Formula & Case & Theory & Remark & per-cell gain in infrared absorption intensity, given as that of one equally tall line [km/mol] \\
\hline
α-cristobalite SiO2(101) surface with 4.9 single silanol groups per nm² & gain peak (mostly the O-H stretch of OH bonded to Si) in the infrared difference spectrum (after less before, reacting groups only, field normal to the surface, 20 cm-1 line width) of the step La-O-H* + HfCl4 → La-O-HfCl3* + HCl (earlier: LaCp3 binds at O-H and loses Cp as CpH, then H2O replaces the grafted group's Cp with OH, releasing CpH (twice)), in-plane cell area of 1.6 nm² & r2SCAN+rVV10 & not checked against measurements; other bonds also changed, which the equation doesn't show; the product may have lower forms & 14 \\